[ωB97X-D3(BJ)] vapor-phase ligand metathesis of Ru(CH3)2Cl2 with Al(CH3)3 giving Ru(CH3)3Cl and Al(CH3)2Cl: length of the newly formed Ru–C bond in the first product = 1.98 Å, Mayer bond index for the Ru-C bond formed in the first product = 1.11, first product's Hirshfeld charge on ruthenium = 0.50 e, length of the newly formed Al–Cl bond in the second product = 2.11 Å, Mayer bond order (MBO) of the newly formed Al–Cl bond in the second product = 1.14, Hirshfeld charge on Al in the second product = 0.58 e
[rev-vdW-DF2//r²SCAN+rVV10] RuAl(110) with 4.0 Cl per nm² on the terrace, etch step *RuCl2 + *Cl → RuCl3(g) (the Ru is an adatom, and takes Cl from the terrace), 1.00 nm² cell (remark: not checked against measurements; its electronic state is in doubt; r2SCAN+rVV10's magnetism here may be an artefact; the open-shell product is less sure): overall activation barrier including product desorption (maximum energy increase from any state to a subsequent one) = 5.22 eV